Zn2N (Pnnm, No. 58); DFT-HSE06; atomic volume: 12.4 Å3/atom
ZrAl2Si2 (P-3m1, No. 164); PET-MAD-S 1.6 (machine-learned potential); lowest zone-centre optic mode frequency (negative when imaginary): 157.3 1/cm
CaAgTeCl (R-3m, No. 166); r2SCAN+D3(BJ); electron effective mass m*: 0.30 mₑ
TiRh4 (I4/mmm, No. 139); DFT-HSE06; lowest zone-centre optic mode frequency (negative when imaginary): 22.00 1/cm
Sr2TiNbO6 (I4/m); DFT-PBEsol; atomic volume: 12.3 Å3/atom
HfTiMoNi (P4mm, No. 99); WC; DOS near E_F (about ±0.2 eV): 0.877 states/eV per atom; mean magnitude of the group velocity on the Fermi surface: 3.262 10⁵ m/s
MgNbCo2 (P4/mmm, No. 123); AM05; ΔH_f: -0.04 eV atom⁻¹
CrGe4 (Im-3m, No. 229); DFT-HSE06; elastic constant C44: 46.73 GPa; highest spin magnetic moment among all atomic sites: 2.783 Bohr magnetons; isotropic Poisson ratio (VRH): 0.251; polycrystalline P-wave velocity: 4.502 km/s; speed of sound (shear waves, polycrystal): 2.596 km/s; Θ_D (elastic): 323.5 K